Simulation summary

near-interface Ge dangling bond with three Ge back-bonds at SiO₂/Ge(001), 1.1 Å into the Ge from interface 2, total charge 0, reaction: Ge• + HF → Ge-F + H by LC-ωPBE (remark: one path at one site in one model; a route with other bond changes is lower; not checked against measurements) -> apparent reaction barrier measured from the isolated neutral dangling bond and gaseous HF 2.10 eV
orthorhombic IrSi [Pnma], unsupported (001) film with a thickness of 1.26 nm, made, 16 atomic layers, both faces Si-terminated and cut 0.89 Å above the next Ir layer by PBEsol on rescaled r2SCAN geometries (remark: not checked against measurements) -> energy per atom relative to the bulk crystal at 0 K 0.348 eV per atom, (E − E_bulk)/A at 0 K (A the nominal surface area) 2.48 J/m2
the reaction SiHCl* → SiH* + Cl* on Rh(100) by r2SCAN+rVV10//rev-vdW-DF2 (remark: not checked against measurements) -> reaction energy with each species adsorbed separately -1.45 eV
splitting of surface-bound SiBrI into surface-bound SiBr and one iodine adatom on the molybdenum/silicon-terminated (110) face of tetragonal MoSi₂ by rev-vdW-DF2 (remark: this method missed its lab check; no saddle, as the path falls straight to the products) -> top of the proposed energy profile, referenced to the adsorbed reactant 0.07 eV
originally adsorbate-free (001) facet of anatase TiO₂ after an uptake of 0.8 HBr per nm², 1.28 nm² cell by r2SCAN+rVV10 (remark: a rebuilt layer, which a real surface needn't reach; from a provisional projection; the starting surface has a lower form) -> average ICOHP of the Br-Ti bonds for added Br coordinated to 2 Ti -2.42 eV, mean BO(Br–Ti) by ICOBI, added Br bonded to 2 Ti 0.48
Ni3Si [Pm-3m], L12 structure, in tension along [111], other stresses relaxed by GGA-PBEsol (remark: past the first instability in r2SCAN) -> true tensile stress at 25% strain 35.5 GPa, true tensile stress at 27.5% strain 35.1 GPa, true tensile stress at 30% strain 34.5 GPa
luzonite Ga3AlAs4 [P-43m], Cr on Ga's site, an ordered alloy by DD-RSH-CAM (remark: this method missed its lab check) -> lowest stable charge state -1 e
(V_S + O) near the interface of monolayer MoS₂ with an overlying amorphous HfO₂ film, 1.5 Å into the monolayer MoS2 from interface 1 by HSE06+D3(BJ) (remark: one site in one model; not checked against measurements) -> dissociation energy for release of a free O atom, defect charge q = 0 in both initial and final states 6.86 eV, binding energy relative to a free O atom, positive if bound, Fermi level at the valence-band top of 1L MoS₂ 6.67 eV, E_b relative to an isolated O atom (positive if bound), E_F at midgap of monolayer MoS₂ 6.86 eV, O binding energy vs. the free atom, positive when bound, E_F at the 1L-MoS₂ CBM 6.05 eV
monoclinic HfO2 [P21/c], interstitial Rh, charge +2, spin 1/2, about Ci symmetry, nucleus: O with 1 Rh at 2.00 Å and 3 Hf at 2.13 to 2.21 Å, 2.0 Å from the atom with the most spin, mean of 2 alike by HSE -> ¹⁷O hyperfine coupling (A_xx + A_yy + A_zz)/3 -3.28 MHz, A_dip(¹⁷O) (A∥ = A_iso + 2A_dip) -3.19 MHz, ¹⁷O quadrupolar coupling constant C_Q -4.58 MHz, quadrupolar asymmetry parameter η_Q 0.38, spin density integrated over the atom's Voronoi cell 0.010 electrons, site-projected net spin of p character (PAW sphere) 0.005 electrons
Cr segregant at the Ta-terminated Cu(111)/WC-type TaN(0001) coincidence interface, one solute atom per 0.66 nm², matched at 4:3 surface cells, rotated by 30°, TaN strained by -0.6% and -0.6% by GGA-PBEsol (remark: the same calculation in r2SCAN missed its lab check; an idealized interface, with no sites tried inside the TaN; the conductor would break within itself first) -> Rice-Wang change in cleavage work per impurity atom (negative when embrittling), impurity left on the TaN side of the cleaved interface 0.42 eV
first intermediate of Hf–O bond scission in Hf(OH)₃-OHf(OH)₃ (HfO₂ cluster model) by H₃PO₄ in water, 2 further explicit waters, etchant at 1 mol/L, a path on which the metal first binds the new group; at this point: with the bond whole and a new group other than water on the metal by B3LYP-D4/C-PCM -> interatomic distance r(Hf-O) for the bond to the departing group 2.005 Å
uncoated MgO(100) substrate, ordered monolayer of the carboxylic acid C11H5F17O2 (R-COOH → RCOO* + H*, R = 1H,1H,2H,2H-perfluorodecyl, H* on a surface anion) by r2SCAN+rVV10 on rev-vdW-DF2 geometries (remark: this kind of calculation missed its lab check) -> SAM packing density with the lowest energy per adsorbate (2.84 vs 3.25 vs 3.79) 3.79 molecules/nm²